Computed values

According to DFT (r2SCAN), RhMg$_{2}$Ge$_{2}$ (P4/mbm, No. 127) has a 4d orbital population per Rh atom (occupied states) of 8.5, a normalized first moment of the occupied Rh 4d projected density of states about E$_{F}$ of -2.38 eV, a 4s orbital population per Ge atom (occupied states) of 1.5, a normalized first moment of the occupied Ge 4s projected density of states about E$_{F}$ of -8.94 eV, a 4p orbital population per Ge atom (occupied states) of 3.5 and a normalized first moment of the occupied Ge 4p projected density of states about E$_{F}$ of -3.22 eV.